Computed values

formula & case & functional & remark & change in adsorption energy from the clean surface (positive if weaker) [eV] \\
\hline
HCOOH on C$_2$H$_5$/Ru(10$\bar{1}$5) at a precoverage of 5.9 C$_2$H$_5$/nm² & surface cell area 1.35 nm² & optB88-vdW//rev-vdW-DF2 & the same calculation in rev-vdW-DF2 missed its lab check on clean surfaces; the layer rearranges into a higher form than its reference, and a lower one may exist; an adsorbed state may be short-lived; the layer has a lower arrangement that the search missed; the search may have missed a lower arrangement of the layer & 0.81 \\
SiH$_3$SiH$_2$ on acac-precovered Mo(110) (2.3 acac/nm²) & 1.75 nm² cell, acac: acetylacetonate & optB88-vdW//rev-vdW-DF2 & the same calculation in rev-vdW-DF2 missed its lab check on clean surfaces; an adsorbed state may be short-lived; the layer has a lower arrangement that the search missed; the clean surface's cell may differ in width & 0.37 \\
SiHI$_2$ adsorbate on Ni/Si-terminated NiSi(111) with a preadsorbed Me-amd density of 1.9 nm⁻² & 1.54 nm² cell, Me-amd: N,N'-dimethylacetamidinate & optB88-vdW//rev-vdW-DF2 & the same calculation in rev-vdW-DF2 missed its lab check on clean surfaces; the layer rearranges into a higher form than its reference, and a lower one may exist; an adsorbed state may be short-lived; the search may have missed a lower arrangement of the layer; the clean surface's cell may differ in width & -0.02 \\